Calculated properties

crystal & space group & system & theory & remark & result \\
\hline
a-InGaZnO (In:Ga:Zn = 3:2:1) & - & In atom (bonded to 5 O; 3.42 Å from the defect) at interstitial H (charge -1; as a hydroxyl; nearest metals Ga at 2.6 Å, In at 2.7 Å, In at 2.8 Å, In at 3.0 Å and In at 3.4 Å) & HSE06 on r2SCAN geometries & such values missed their lab check, which had only other elements; a learned potential made the glass; it may ionize in a larger cell; metals trap two of the electrons, and in HSE06 such forms are almost never as stable as charge +1 & quadrupole coupling C_Q of ¹¹⁵In 300 MHz \\
a-SiO₂ with 4.1 surface OH sites per nm² & - & band of the bend of OH bonded to Si (mixed with the Si-O stretch of OH bonded to Si; motion of the slab's own bonds; the 2nd highest in wavenumber of 3 such; one mode per cell) at the reacting site before the step O-H* + (O)2Hf(C5H5)(NMe2)* → (O)3Hf(C5H5)* + HNMe2 (earlier: HfCp(NMe2)3 binds at O-H and loses NMe2 as HNMe2, then the grafted group loses NMe2 as HNMe2 to another O-H), lateral cell size 1.5 nm² & rev-vdW-DF2 & such values missed their lab check in r2SCAN+rVV10; one small patch, and a learned potential made the glass & harmonic wavenumber 1044 cm-1 \\
HfO₂(1̄11) (monoclinic, hydroxylated, 2.3 terminal OH nm⁻² + 2.3 bridging OH nm⁻²) & - & surface Hf atom (bonded to 6 O, and to O of the adsorbate; 1.5 Å below the adsorbate-free surface's top heavy atom) beside the adsorbed product of the step O-MoCl4* + H2O → O-MoCl3(OH)* + HCl (earlier: MoCl5 binds at O-H and loses Cl as HCl), coverage 0.76 × 10¹⁴ cm⁻² & r2SCAN on r2SCAN+rVV10 geometries & the product may have lower forms & Bader charge of Hf (ground state) 2.67 e; Bader charge of Hf (with the core hole, counting its charge) 2.82 e \\
amorphous indium-gallium oxide (2:1 In:Ga) & - & O atom (bonded to 1 In and 2 Ga; 2.71 Å from the defect) at interstitial H (charge -1; as H on metal; nearest metals Ga at 1.5 Å, In at 2.5 Å, Ga at 2.6 Å, Ga at 3.1 Å and In at 3.4 Å) & r²SCAN & such values missed their lab check; a learned potential made the glass; usually not the lowest form at this charge; includes a lasting rearrangement of the glass & quadrupole coupling C_Q of ¹⁷O 5.94 MHz; field-gradient asymmetry η 0.20 \\
Ir(111) with no preadsorbed species & - & band of the symmetric N-C stretch of CH3 bonded to N (4 modes per cell) at the reacting site after the step Hf(NMe2)4 → Hf(NMe2)3* + NMe2*, lateral cell size 1.0 nm² & r2SCAN+rVV10 & the product may have lower forms & mean length of the stretching bonds 1.463 Å; Cartesian force constant between the bond's two atoms (along the bond) 18.3 eV/Å² \\
H adsorbed as a single atom on NiAl(110) with Al/Ni termination and 7.5 CH₃ units per nm² preadsorbed & - & simulation cell of 0.94 nm² in the surface plane & RPBE//rev-vdW-DF2 & the same calculation in rev-vdW-DF2 missed its lab check on clean surfaces; the layer rearranges into a lower form than its reference & formation energy (against H2(g)) -0.20 eV; change in adsorption energy from the clean surface (positive if weaker) -0.02 eV \\
a-InGaZnO (In:Ga:Zn = 1:4:1) & - & O atom (bonded to 2 Ga and 1 Zn at 1.80 to 1.98 Å), quenched, defect-free, sample ID 4 & r2SCAN with semicore states & such values missed their lab check; a learned potential made the glass & quadrupole coupling C_Q of ¹⁷O 2.31 MHz \\
α-quartz GeO₂ & No. 152 & Au_{Ge} defect, each chemical potential set to the energy per atom of the pure element & r2SCAN with HSE06 band edges & not checked against measurements & formation energy with Fermi level in mid gap 8.18 eV; most stable charge with Fermi level in mid gap -1 e \\
amorphous In-Ga-Zn oxide (In:Ga:Zn = 2:3:1) & - & O atom (bonded to 2 In and 1 Ga; 3.58 Å from the defect) at an O vacancy (charge +2; the missing O was bonded to 1 In, 1 Ga and 1 Zn; nearest metals Zn at 1.7 Å, Ga at 1.9 Å, In at 2.3 Å, Ga at 3.5 Å and Ga at 3.8 Å) & r²SCAN & not checked against measurements; a learned potential made the glass; without the cell's charged background, about 0.2 eV higher per unit of positive charge; with the core hole its sign may differ & initial-state O 1s binding-energy shift (relative to its element's mean in the defect-free film) 0.09 eV; initial-state O 1s binding-energy shift (relative to the same atom without the defect) 0.08 eV \\
wurtzite-phase Al₀.₆₇Sc₀.₃₃N(0001) layer between two platinum (111) contacts held at the same potential & - & 8 cation planes thick, ordered alloy (minority cations in zigzag chains), epitaxially strained fcc Pt, ideally abrupt interfaces, single polar domain, Ti as the top electrode's first atomic plane, P down, away from the top interface & PBEsol on r2SCAN+rVV10 geometries & not checked against measurements; an electrode reconstructed & out-of-plane electric field in the film (negative if it opposes the polarization) 8.7 MV/cm \\
Ta(110) with a terrace Cl coverage of 3.3 nm⁻² & - & etch step *TaCl2 + *Cl → TaCl3(g) (the Ta is an adatom, and takes Cl from the terrace), lateral cell area of 1.23 nm² & r2SCAN+rVV10 & not checked against measurements & reaction energy (to the adsorbed product in its lowest form found) 0.29 eV \\
the aqueous cleavage of the Ge-Ge bond of GeH2-Ge on an edge of a ten-atom cage cut from germanium and capped with H, as on a (100) face (a cluster model of germanium) by water & - & 3 further explicit waters, in pure water, direct path with no adduct & ωB97M-V/C-PCM//B3LYP-D4 & this method missed its lab check & Gibbs energy of the reactant complex relative to the separated reactants (25 °C) 33.1 kJ/mol; Gibbs energy of the first intermediate relative to the separated reactants (with the bond broken and a new group on the center, 25 °C) 167.5 kJ/mol; Gibbs energy of the second intermediate relative to the separated reactants (with the bond broken and a new group on the center, 25 °C) 161.2 kJ/mol; Gibbs energy of the third transition state relative to the separated reactants (H transfer, 25 °C) 163.9 kJ/mol; Gibbs energy of the product complex relative to the separated reactants (25 °C) 66.2 kJ/mol \\
the reaction CH3NH2* → CH3* + NH2* on Al/Cu-terminated θ-CuAl2(101) & - & - & r2SCAN+rVV10//rev-vdW-DF2 & the same calculation in rev-vdW-DF2 missed its lab check & activation barrier from the adsorbed reactant 1.78 eV; energy of the transition state relative to the gas-phase reactant 0.55 eV \\
ordered Mg₀.₂₅Zn₀.₇₅Se & No. 215 & Au_{Mg} defect, ordered phase of the alloy & DD-RSH-CAM & this method missed its lab check & highest stable charge 1 e; lowest stable charge -1 e \\
one Pd adatom on Si(111):F (one F on each surface Si) & - & - & HSE06+D3(BJ)//r2SCAN+rVV10 & the same calculation in r2SCAN+rVV10 missed its lab check on metal adatoms; the adatom is metastable, as it's lower once it enters or rearranges the surface; it lies within the top layers, so is no ordinary adatom; an idealized termination & adsorption energy from the free atom (negative if bound) -3.087 eV \\
P diffusion along the (10-11)[1-210] symmetric tilt grain boundary in hcp Ru & - & - & RPBE & the same calculation in r2SCAN missed its lab check & migration barrier of the pair of substitutional P and a vacancy on Ru sites (along [1-210]) 1.93 eV; migration barrier of the pair of substitutional P and a vacancy on Ru sites (along [10-1-2]) 2.24 eV; migration barrier of the P interstitial or interstitialcy (along [1-210]) 1.25 eV; migration barrier of the P interstitial or interstitialcy (along [10-1-2]) 2.42 eV \\
reconstructed OH-terminated amorphous InGaZnO₄ surface with 6.9 HF/nm² added & - & recoil ejection of GaF2 from the surface, single 11.92 eV recoil event, entire GaF₂ fragment knocked perpendicularly away from the surface, initially held by 2 Ga–O bonds with its Ga atom 1.08 Å lower than the highest atom, lateral cell area 1.16 nm², 0 K & r2SCAN molecular dynamics & a learned potential made the glass & gain in potential energy (at 11.8 fs) 1.41 eV; gain in potential energy (at 23.8 fs) 3.30 eV; gain in potential energy (at 38.8 fs) 5.43 eV; gain in potential energy (at 56.8 fs) 6.98 eV; gain in potential energy (at 82.3 fs) 8.34 eV; gain in potential energy (at 113.8 fs) 8.96 eV \\
a-Al₂O₃/a-InGaZnO₄ stack & - & Ga atom (bonded to 5 O at 1.86 to 2.00 Å; 2.7 Å from the defect's centre; 0.8 Å into the amorphous InGaZnO4 from the interface) at an O vacancy with added S (charge +6; 2.3 Å into the amorphous InGaZnO4 from the interface) in a stack & r2SCAN ΔSCF on HSE06 geometries & atoms' shifts narrowly missed their lab check; one small model of the interface; includes a wider rearrangement of the stack; an unsure alignment; atoms move off their sites; the passivant doesn't stay bonded at the defect & core-level Ga 2p binding-energy shift (relative to the mean line inside the amorphous InGaZnO4 without the defect) 1.08 eV \\
Ge_Cu substitutional defect in amorphous Cu₅₀Zr₅₀ & - & mean across local environments, one per site & r²SCAN & not checked against measurements; a learned potential made the glass & substitution energy (against bulk Ge and bulk Cu) -1.29 eV \\
Ru(0001)/w-AlN(0001)/Ru(0001) junction in short circuit & - & 8 cation planes thick, hcp Ru strained to fit the film, abrupt single-domain model, with 1 N added for each outermost cation at its top interface, polarized away from the top interface & r2SCAN+rVV10 & not checked against measurements & out-of-plane zero-field polarization of the structure in the film's middle (counted from the layered hexagonal structure) 134.7 μC/cm²; electric displacement field in the film's middle 134.4 μC/cm²; out-of-plane strain in the film's middle (relative to the bulk at the same in-plane lattice) -0.1 %; mean out-of-plane polar cation-anion offset in the bulk 0.59 Å \\
first transition state in the aqueous cleavage of the Si-O bond of Si(NH2)3-OSiH3 (a cluster model of silicon oxynitride) by H3PO4 with H3O⁺ & - & 3 further explicit waters, etchant at 1 mol/L, its parts already together, associative path; at this point: Si-O forms & B3LYP-D4/C-PCM & - & Si-O distance (bond to the leaving group) 1.592 Å; magnitude of the imaginary frequency 48 cm-1; Si-O distance (forming bond) 2.926 Å; angle between the forming bond and the bond to the leaving group 171 degrees \\
alpha-Al₂O₃ & - & nearest-neighbor C_{O}–Ca_{Al} pair, charge -1, spin 1, about C1 symmetry, nucleus: Ca with 5 O at 2.07 to 2.34 Å and 1 C at 2.34 Å, part of the defect, 2.34 Å from the atom with the most spin & PBEsol on HSE06 geometries & the isotropic part lacks core polarization & isotropic ⁴³Ca hyperfine coupling a -14.6 MHz; axial ⁴³Ca hyperfine coupling b (A∥ = a + 2b) -3.20 MHz \\
bare Cu(111) facet & - & reaction AlMe* → Al* + Me* (further dissociation; following AlMe3 → AlMe2* + Me* and then AlMe2* → AlMe* + Me*; the grafted Al is bonded to three Cu of the surface), 0.88 nm² slab cell & r2SCAN+rVV10 & - & Bader charge of the reacting Cu atom at the transition state 0.08 e; Bader charge of the reacting Al atom at the transition state 0.93 e; Bader charge of the reacting C atom at the transition state -0.34 e \\
gas-phase HBr oxidative addition at the rhodium center of [Rh(acac)(CO)] affording [RhH(acac)Br(CO)] & - & acac: acetylacetonate & ωB97X-D3(BJ) & - & Br-H distance (broken bond, in the product) 2.82 Å; Br-H Mayer bond order (broken bond, in the product) 0.02; Rh-Br distance (new bond in the product) 2.41 Å; Rh-Br Mayer bond order (new bond in the product) 0.95; Rh-H distance (new bond in the product) 1.49 Å; Rh-H Mayer bond order (new bond in the product) 0.96 \\
isolated Co adatom at the B-type step (triangular microfacet) on Mg(0001) & - & - & transition-state theory on r2SCAN+rVV10 & this method missed its lab check on barriers; the search for paths was incomplete; the adatom is metastable, as it's lower once it enters or rearranges the surface; a saddle lies slightly off the traced path & rate per path of hopping along the step's foot (25 °C) 7.5e+07 s⁻¹; rate per path of hopping along the step's foot (100 °C) 5.7e+08 s⁻¹; rate per path of hopping along the step's foot (250 °C) 5.7e+09 s⁻¹; rate per path of hopping along the step's foot (400 °C) 2e+10 s⁻¹ \\
GaN & - & nearest-neighbor In_{Ga}–V_{Ga} pair, spin magnetic moments of 1 and 0 μB in charge states -2 and -3, respectively & r²SCAN & such values missed their lab check & relaxation energy (charge -2, from the geometry of charge -3) 0.31 eV; Huang Rhys factor (charge -2, from the geometry of charge -3) 7.0; effective phonon energy (charge -2, along the -2/-3 configuration coordinate) 31 meV; relaxation energy (charge -3, from the geometry of charge -2) 0.47 eV; Huang Rhys factor (charge -3, from the geometry of charge -2) 10; effective phonon energy (charge -3, along the -2/-3 configuration coordinate) 37 meV \\
Ti-segregated Mo(001)/TiN(001) coincidence interface & - & Mo-site substitutional solute 1.2 Å off the interface plane, 1 solute per 0.79 nm², 8:9 surface-cell ratio, 45° in-plane rotation, TiN under -0.7% and -0.7% strain & r²SCAN & not checked against measurements; an idealized interface, with no sites tried inside the TiN & segregation energy from a substitutional site in bulk Mo (negative if bound) -0.01 eV \\
H₃PO₄ attack on the Si-O bond of the SiF₃-OAl(OH)₃⁻ cluster, a model of Al silicate, in water & - & 3 additional explicit water molecules, 1 M etchant, associative mechanism & ωB97M-V/SMD//B3LYP-D4 & this method missed its lab check; includes the metal's uptake of water; the metal may hold too few waters; forms with a further bridge, which can be much lower, were left out & electronic energy of the third intermediate relative to the separated reactants (adduct) -98.8 kJ/mol; electronic energy of the fourth transition state relative to the separated reactants (H transfer) -73.3 kJ/mol; electronic energy of the fourth intermediate relative to the separated reactants (adduct) -87.6 kJ/mol; electronic energy of the fifth transition state relative to the separated reactants (Si-O breaks) -59.1 kJ/mol; electronic energy of the product complex relative to the separated reactants -87.3 kJ/mol \\
[Ge(H₃SiO₄)(H₂O)₃]⁺(aq) & - & seesaw, singlet, ligand bound by 1 O, protonated at O ×3; ligand, in any protonation state: silicate & ωB97M-V/SMD//B3LYP-D4 with no outer waters & - & intrinsic atomic orbital charge on Ge 0.98 e; intrinsic atomic orbital charge on the H3SiO4 ligand -0.51 e; mean intrinsic atomic orbital charge per water ligand 0.17 e; intrinsic atomic orbital charge on the most positive H 0.442 e \\
Si₀.₅Ge₀.₅(100), with OH on each dimer's Si and H on its Ge, on alternate sides of the row & - & band of the symmetric Hf-Cl stretch of Cl bonded to Hf (one mode per cell) at the reacting site after the step O-H* + HfCl4 → O-HfCl3* + HCl, lateral cell size 1.2 nm² & rev-vdW-DF2 & not checked against measurements; one random arrangement of the alloy; the product may have lower forms & infrared intensity (per cell, field normal to the surface) 2.7 km/mol \\
amorphous Ga-Zn oxide (Ga:Zn = 1:2) & - & O atom (bonded to 1 Ga and 3 Zn at 1.87 to 2.15 Å) (the lower in coupling of 2 such), defect-free, quenched sample 5 & LAK on r2SCAN geometries & such values missed their lab check; a learned potential made the glass & quadrupole coupling C_Q of ¹⁷O -3.29 MHz \\
F/AlN(0001) at θ = 0.75 F per surface Al & - & surface Al atom (bonded to F and 3 N; 1.7 Å below the adsorbate-free surface's top heavy atom; one of 2 alike) beside reacted InMe3 (split into C2H6In (on Al and F) and CH3 (on Al)), coverage 1.00 × 10¹⁴ cm⁻² & PBEsol ΔSCF on r2SCAN+rVV10 geometries & its lab check passed, but had no case like this; the slab has an unscreened polarization field; the slab's own field lowers the top's lines by roughly 0.55 eV against the substrate's; its calibration, in a metal, may not carry over; other products may be lower & core-level Al 2p3/2 binding energy (from the vacuum level of the adsorbate-free surface, calibrated to one measured line) 79.37 eV \\